Crystal, Space group, Case, Functional, Result
SnGe, P63mc, "(10-10) surface, 3.7 Å film, hydrogen-capped", PBEsol, ionization potential 4.9 eV
ordered Ta0.5Nb0.5C, P-1, "neutral H_{i} defect, 32-atom cell", HSEsol, electronic DOS in a window of about ±0.4 eV centered on the Fermi energy 0.260 states/eV per atom